crystal & space group & system & functional & remark & result & observed \\
\hline
TiMo2B6 & R-3m & - & DFT (PBEsol) & - & average DOS within approximately ±0.2 eV of the Fermi level 0.421 states/eV per atom; G_Hill 194.1 GPa; modulus of elasticity (Hill average) 477.8 GPa; C11 625.4 GPa; C12 125.9 GPa; C13 194.0 GPa & - \\
rhombohedral TiCrC₂ & R3̄m & -3.6% uniaxial strain along [0001] & DFT (PBE) & - & average DOS within approximately ±0.2 eV of the Fermi level 0.629 states/eV per atom; average Fermi velocity 2.539 10⁵ m/s; strain energy per atom 17.81 meV atom⁻¹; uniaxial stress (tension positive) -16.63 GPa & - \\
fluorite-type CoSi₂ & Fm3̄m & +1.6% biaxial strain in the (110) plane & DFT (r2SCAN) & - & average DOS within approximately ±0.2 eV of the Fermi level 0.330 states/eV per atom; average Fermi velocity 7.668 10⁵ m/s; strain energy per atom 6.368 meV atom⁻¹; mean in-plane stress σ∥ (positive = tensile) 4.815 GPa & - \\
monoclinic GaB₂N₂Sb & Cm & at 8 GPa & DFT (r2SCAN) & - & average DOS within approximately ±0.2 eV of the Fermi level 0.247 states/eV per atom & - \\
tetragonal AgScSe₂ & P4/mmm & - & DFT (PBE) & - & average DOS within approximately ±0.2 eV of the Fermi level 0.338 states/eV per atom; average Fermi velocity 5.023 10⁵ m/s & - \\
trigonal Ge₂SbGaTe₅ & P3m1 & - & vdW-DF-cx & - & average DOS within approximately ±0.2 eV of the Fermi level 0.276 states/eV per atom & - \\
hexagonal FeNbSe₄ & P6̄m2 & +2.4% biaxial strain in the (0001) plane, other dimensions held & DFT (LDA) & - & average DOS within approximately ±0.2 eV of the Fermi level 0.767 states/eV per atom; spin polarization P close to the Fermi level -20.50 %; maximum spin magnetic moment on a single atom 1.604 μB & - \\
Cu2NF & P-4m2 & -1.6% biaxial strain in the (001) plane & PBEsol+D3 & - & average DOS within approximately ±0.2 eV of the Fermi level 0.327 states/eV per atom; average Fermi velocity 3.471 10⁵ m/s & - \\
tetragonal Na₂Ti₂Sb₂O & I4/mmm & - & MS2 & - & average DOS within approximately ±0.2 eV of the Fermi level 0.390 states/eV per atom; spin polarization P close to the Fermi level -3.96 %; maximum spin magnetic moment on a single atom 0.462 μB & - \\
CaOsO3 & I4/mcm & - & DFT (PBE) & - & average DOS within approximately ±0.2 eV of the Fermi level 0.572 states/eV per atom & - \\
monoclinic WMoP₃Sb & Cm & - & DFT (r2SCAN) & - & average DOS within approximately ±0.2 eV of the Fermi level 0.160 states/eV per atom & - \\
orthorhombic InSbTeSe & Ima2 & on the lattice of InGaTeSe & DFT (PBEsol) & - & average DOS within approximately ±0.2 eV of the Fermi level 0.427 states/eV per atom & - \\
rhombohedral Ga₂PSb & R3m & -2% biaxial strain in the (0001) plane & revTPSS & - & average DOS within approximately ±0.2 eV of the Fermi level 0.033 states/eV per atom; strain energy per atom 8.480 meV atom⁻¹; mean in-plane stress σ∥ (positive = tensile) -2.795 GPa & - \\
NbPt2S2Te4 & P3m1 & +1% biaxial strain in the (0001) plane & DFT (PBEsol) & - & average DOS within approximately ±0.2 eV of the Fermi level 0.576 states/eV per atom & - \\
orthorhombic ScTaB₄ & Pmmm & -1% biaxial strain in the (001) plane & DFT (PBE) & - & average DOS within approximately ±0.2 eV of the Fermi level 0.114 states/eV per atom; strain energy per atom 3.836 meV atom⁻¹; mean in-plane stress σ∥ (positive = tensile) -6.489 GPa & - \\
TiPt2NiSi4 & Pm & +2% biaxial strain in the (010) plane, other dimensions held & DFT (PBE) & - & average DOS within approximately ±0.2 eV of the Fermi level 0.590 states/eV per atom; strain energy per atom 12.16 meV atom⁻¹; mean in-plane stress σ∥ (positive = tensile) 6.226 GPa & - \\
ZrSi2 & Cmcm & - & DFT (PBEsol) & - & average DOS within approximately ±0.2 eV of the Fermi level 0.230 states/eV per atom & - \\
tetragonal LaTiO₂S & P4/mmm & at 2 GPa & DFT (LDA) & - & average DOS within approximately ±0.2 eV of the Fermi level 0.357 states/eV per atom & - \\
tetragonal Bi₂IrCoO₆ & P4mm & - & DFT (PBE) & - & average DOS within approximately ±0.2 eV of the Fermi level 0.695 states/eV per atom; spin polarization P close to the Fermi level -66.84 %; maximum spin magnetic moment on a single atom 2.178 μB & - \\
tetragonal Ag₂PbPAs & P4mm & - & PBE+D3(BJ) & doubtful & average DOS within approximately ±0.2 eV of the Fermi level 0.430 states/eV per atom & - \\
HfNbCN & R3m & at 5 GPa & DFT (PBE) & - & average DOS within approximately ±0.2 eV of the Fermi level 0.331 states/eV per atom; average Fermi velocity 6.662 10⁵ m/s & - \\
AuInH4 & Cmmm & at 4.5 GPa & DFT (r2SCAN) & - & average DOS within approximately ±0.2 eV of the Fermi level 0.109 states/eV per atom & - \\
B1 CdTe & - & - & DFT (r2SCAN) & - & average DOS within approximately ±0.2 eV of the Fermi level 0.339 states/eV per atom; average Fermi velocity 5.116 10⁵ m/s; G_Hill 22.44 GPa; modulus of elasticity (Hill average) 59.14 GPa; C11 91.96 GPa; C12 35.19 GPa & CdTe (F-43m): shear modulus 14.2 GPa, Young's modulus 38.4 GPa \\
rhombohedral Ti₃Nb₂N₅ & R3̄m & - & DFT (PBEsol) & - & average DOS within approximately ±0.2 eV of the Fermi level 0.400 states/eV per atom & - \\